Calculated properties

Compound & Space group & Theory & Bulk modulus [GPa] \\
\hline
Cu₂Ga₅Hf & #139 & r²SCAN & 112 \\